When Ti-site vanadium in Ti$_{6}$Al$_{2}$N in Fm-3m (1 out of 24) is calculated with GGA-PBEsol, the ΔE$_{sub}$ is 0.30 eV.
We ran HSE06 hybrid DFT on Se-site Sb (site 1 of 3) in MgCu$_{2}$SiSe$_{4}$ in Pmn2$_{1}$ (1 out of 16) and found that its theoretical width of the largest electronic gap close to E$_{F}$ is 0.824 eV, its theoretical HOMO-LUMO gap is 0.566 eV, its net spin magnetisation per cell is 1 μB and its largest local spin magnetic moment μ$_{spin}$ is 0.220 μB.
When a neutral Al vacancy (site 2 of 3) in TiCo3Al2 in Cmmm (36-atom cell) is calculated with GGA-PBEsol (remark: doubtful), the net spin magnetisation per cell is 0.000 μB.
We ran MS2 on a neutral Ti antisite on the Zr site (site 1 of 2) in Zr$_{4}$Ti$_{3}$N$_{7}$ in P-1 (28-atom supercell) and found that its N(E) within ~0.4 eV of E$_{F}$ is 0.395 states/eV per atom.